optB88-vdW//rev-vdW-DF2 run on Rh(CH2CHCH2)3(a) → Rh(CH2CHCH2)2(a) + CH2CHCH2(a) on oxygen-precovered rhodium (111) at 10.2 O nm⁻², 1.57 nm² surface supercell (remark: the same calculation in rev-vdW-DF2 missed its lab check on clean surfaces' barriers; an adsorbed state may be short-lived; the path may rise further; only an estimate, as no saddle converged) finished: activation barrier from the adsorbed reactant = 0.25 eV
RPBE run on a Ge dangling bond (backed by two Si and one Ge) near the interface of SiO2 on relaxed Si0.5Ge0.5(001), 0.9 Å into the Si0.5Ge0.5 from interface 1, total charge 0, reaction: Ge• + H2 → Ge-H + H (remark: one path at one site in one model; the same calculation in HSE06 missed its lab check) finished: reaction energy from separated reactants to separated products = 1.50 eV
RPBE on rescaled rev-vdW-DF2 geometries run on one Rh atom filling a single Si vacancy in the uppermost plane of the Co/Si-terminated CoSi (100) facet (remark: the same calculation in rev-vdW-DF2 missed its lab check on pure metals; the clean slab may be magnetic) finished: substitution energy (Rh taken from solid Rh, Si returned to solid Si) = 1.55 eV
r²SCAN with semicore states run on a-InGaZnO (In:Ga:Zn = 2:1:3), Zn atom (bonded to 4 O at 1.85 to 2.08 Å), no defects, quench #5 (remark: such values missed their lab check; a learned potential made the glass) finished: quadrupole coupling C_Q of ⁶⁷Zn = -29.8 MHz
DD-PBE0 on HSE06 geometries run on monoclinic HfO2, Sr-on-Hf substitution paired with a Li interstitial defect, charge 0, spin 1/2, about C1 symmetry, nucleus: Hf with 7 O at 1.96 to 2.26 Å, 2.26 Å from the atom with the most spin (remark: this charge is never the stable one) finished: net spin on the atom (in its Voronoi cell) = -0.012 electrons
HSE06 run on Ga1 P1, S-on-P substitution, ground-state configuration in each charge state (remark: not checked against measurements) finished: relaxation volume (charge +1, Fermi level at the valence band top) = 2.1 Å³, relaxation volume (charge +1, Fermi level at the conduction band bottom) = -1.1 Å³, slope of the formation energy with tensile biaxial strain in the (001) plane (charge +1, Fermi level at the valence band top) = -13 meV/%, slope of the formation energy with tensile strain under uniaxial stress along [110] (charge +1, Fermi level at the valence band top) = -7 meV/%
r²SCAN+rVV10 run on antipolar orthorhombic (Pbca) Hf0.5Zr0.5O2, clamped to the polar phase's (011) plane at -2% biaxial strain, in its own lowest orientation, one quasi-random Hf16Zr16O64 cell finished: volume per cation site = 32.62 Å³, mean in-plane stress (positive if tensile) = -7.8 GPa
HSE06 run on 4H-SiC [P63mc], Be on Si's site next to Sc on Si's site, 4H polytype, charge 0, spin 1/2, on the quasi-cubic site of Si and the quasi-cubic site of Si, about C1 symmetry, nucleus: C with 1 C at 1.50 Å, 1 Be at 1.89 Å, 2 Si at 1.95 Å and 1 Sc at 2.40 Å, 1.5 Å from the atom with the most spin finished: principal ¹³C hyperfine value (smallest in size) = 2.87 MHz, principal ¹³C hyperfine value (middle in size) = 3.09 MHz, principal ¹³C hyperfine value (largest in size) = 72.5 MHz, core-polarization part of the isotropic ¹³C hyperfine coupling = -25.7 MHz
r²SCAN-D4//ωB97X-D3(BJ) run on pre-reaction complex of the gas-phase oxidative addition RhCl3 + CH3CH2I → Rh(C2H5)Cl3I, calculated as a singlet (remark: not checked against measurements; a ground state's spin is unsure) finished: enthalpy at 298 K relative to the separated reactants = -86.6 kJ/mol
r²SCAN on HSE06 geometries run on rutile GeO2 [#136], Hg-on-Ge substitution, charge 0, spin 1, about D2h symmetry, nucleus: O with 3 Ge at 1.87 to 1.91 Å, 4.45 Å from the atom with the most spin, mean of 8 alike finished: quadrupole coupling eQVzz/h of ¹⁷O = 7.77 MHz, net spin on the atom (in its Voronoi cell) = 0.015 electrons
ωB97X-D3(BJ) run on gas-phase proton-transfer reaction W(NH2)3F3 + NH3 → W(NH2)4F2 + HF finished: activation entropy at 298 K and 1 bar (from separated reactants, singlet path) = -154.4 J/(mol K), zero-point contribution to the activation enthalpy (from separated reactants, singlet path) = 0.0 kJ/mol
transition-state theory with Eckart tunneling on PW6B95-D3(BJ)//ωB97X-D3(BJ) run on gas-phase protolysis Ta((CH3)3CN)(N(CH3)2)3 + H2O2 → Ta((CH3)3CN)(N(CH3)2)2(OOH) + HN(CH3)2 (remark: the same calculation in ωB97M-V missed its lab check on rates; part of the path wasn't followed, so the barrier may be higher; overstated, as the saddle lies below the reactants) finished: log10 of the rate constant in cm³ molecule⁻¹ s⁻¹ (100 °C, high-pressure limit) = -11.9, log10 of the rate constant in cm³ molecule⁻¹ s⁻¹ (200 °C, high-pressure limit) = -12.6, log10 of the rate constant in cm³ molecule⁻¹ s⁻¹ (300 °C, high-pressure limit) = -13.0, log10 of the rate constant in cm³ molecule⁻¹ s⁻¹ (400 °C, high-pressure limit) = -13.2